DFT results

When the gas-phase dissociation Ta(NtBu)(NH2) → Ta(NtBu) + NH2 is calculated with r²SCAN-D4//ωB97X-D3(BJ) (remark: not checked against measurements), the BDE at 0 K is 4.16 eV.
We ran DD-PBE0 on HSE06 geometries on a germanium monovacancy (VGe) in zinc-blende SiGe (F-43m) (an ordered alloy, charge -2, spin 1, about D2d symmetry, nucleus: Ge with 4 Si at 2.40 to 2.43 Å, 2.43 Å from the atom with the most spin, mean of 8 alike) (remark: a lower, rearranged state exists; the state is in doubt; the isotropic part lacks core polarization) and found that its ⁷³Ge Fermi contact hyperfine interaction is -1.92 MHz and its ⁷³Ge axial hyperfine parameter b (defined by A∥ = a + 2b) is -0.53 MHz.
We ran rev-vdW-DF2//r²SCAN+rVV10 on the reaction HfCp(NMe2)3 → C11H22HfN3* + H* (by C-H scission; HfCp(NMe2)3 = (cyclopentadienyl)tris(dimethylamido)hafnium) at a full inhibitor layer of butanoic acid (bound by nPrCOOH → C4H7O* + O* + ½ H2; 4.0 per nm²), less one molecule per cell, on bare W(110) surface (lateral cell area: 1.48 nm²) (remark: not checked against measurements) and found that its TS energy relative to separated reactants is -0.47 eV, its E$_a$ from the adsorbed state is 0.92 eV, its ΔE‡ shift of the TS level by the inhibitor (inhibited − uninhibited, best site on each) is 2.20 eV and its reaction energy before product desorption, relative to the separated reactants is -1.28 eV.
When an O atom (bonded to 4 In; 3.62 Å from the defect) at an O vacancy holding two H (charge 0; as two H on metals; the missing O was bonded to 2 In and 2 Ga; nearest metals Ga at 2.1 Å, In at 2.1 Å, Ga at 2.2 Å, In at 2.5 Å and Ga at 3.3 Å) in amorphous In-Ga oxide (In:Ga = 3:1) is calculated with LAK on r²SCAN geometries (remark: such values missed their lab check; a learned potential made the glass), the electric quadrupole coupling constant C_Q of the O-17 nucleus is -1.64 MHz.
When the reaction Ru(EtCp)2 → Ru(EtCp)* + EtCp* (Ru(EtCp)2 = bis(ethylcyclopentadienyl)ruthenium) at a full inhibitor layer of bis(dimethylamino)dimethylsilane (bound by SiMe2(NMe2)2 → SiC6H17N2* + ½ H2; 2.0 per nm²) on bare Mo(110) surface (lateral cell area: 1.54 nm²) is calculated with r²SCAN+rVV10 (remark: not checked against measurements; from a constrained structure, not a true saddle; the inhibitors move aside, over an unknown barrier), the TS energy relative to separated reactants is 0.61 eV, the E$_a$ from the adsorbed state is 1.40 eV and the ΔE‡ shift of the TS level by the inhibitor (inhibited − uninhibited, best site on each) is 3.09 eV.
We ran transition-state theory on r²SCAN+rVV10 on the reaction O-[C4H12NSi]* + Ru(dmpd)2 → O-Ru(dmpd)* + [C4H12NSi]dmpd (Ru(dmpd)2 = bis(2,4-dimethylpentadienyl)ruthenium) at a full inhibitor layer of bis(dimethylamino)dimethylsilane (bound by SiMe2(NMe2)2 + H* → SiC4H12N* + C2H7N; 2.1 per nm²) on amorphous SiO2 with 4.1 OH per nm² (1.45 nm² cell, gas at 10 Pa) (remark: not checked against measurements; a higher saddle may lie on the way; a spectator ligand has slipped on or left its metal; one patch of a glass that a learned potential made; the slab has a lower form; with estimated vibrations) and found that its log10 A (s⁻¹), reaction from the adsorbed state, 250 °C is 13.5 and its lg(k/s⁻¹) for the reaction starting from the adsorbed state, 250 °C is -31.2.
When copper incorporated on the silicon sublattice (CuSi) in 4H-SiC (P6$_3$mc) (4H polytype, charge -2, spin 1/2, on the hexagonal site of Si, about Cs symmetry, nucleus: Cu with 4 C at 2.01 to 2.05 Å, part of the defect and with the most spin) is calculated with PBEsol on HSE06 geometries (remark: transition-metal guests' couplings missed their lab check; much of the isotropic part may be the PAW potential's error; the orbital term is left out, and may be large), the ⁶³Cu isotropic hyperfine constant is -68.7 MHz.
We ran r²SCAN on r²SCAN+rVV10 geometries on a C atom (bonded to 3 H and C; one of 3 alike) of intact adsorbed InEt3 on hydroxylated α-Al$_2$O$_3$ (0001) facet with bridge-bonded OH at a surface concentration of 15.3/nm² (adsorption density 0.73 nm⁻²) and found that its Bader charge on C in the ground state is 0.03 e, its Bader atomic charge q(C) in the core-hole final state, hole charge counted is -1.07 e, its ΔN$_{Bader}$ of the adsorbate (core-hole state minus ground state, overestimates charge transfer) is 0.08 and its difference between the highest and lowest initial-state C 1s shifts of like atoms is 0.11 eV.
We ran hybrid DFT (HSE06) on C on O's site in a stack of amorphous Al$_2$O$_3$ between TiN(001) electrodes (mixed Al/Ti site (3 Al, 1 Ti), 2.1 Å from the electrode's outermost plane at interface 1, 8.6×10¹³ cm⁻²) (remark: one site in one model; includes a wider rearrangement of the stack; only its sign was checked against measurements) and found that its electron barrier shift (positive for an increase in effective work function) is 0.33 eV.
When the gas-phase dissociation BCl3(OMe2) → BCl2(OMe2) + Cl is calculated with ωB97M-V//ωB97X-D3(BJ) (remark: not checked against measurements), the BDE at 0 K is 5.06 eV.
We ran ωB97M-V//ωB97X-D3(BJ) on the gas-phase dissociation Zr(tBu)Cl3 → ZrCl3 + tBu (remark: not checked against measurements) and found that its BDE at 0 K is 2.61 eV.
When a C atom (bonded to H, 2 C and Hf; one of 10 alike) of intact adsorbed HfCp2Me2 on Ru(0001), with a quarter layer of O in hcp hollows (2×2) (coverage 0.99 per nm²) is calculated with PBEsol ΔSCF on r²SCAN+rVV10 geometries (remark: not checked against measurements; at best metastable, as a reacted form is lower; the hole is probably overscreened in this small cell), the core-level C 1s binding-energy shift (relative to C bonded to H, 2 C and Hf in gaseous HfCp2Me2, after adding the adsorbate-free surface's work function) is 0.32 eV.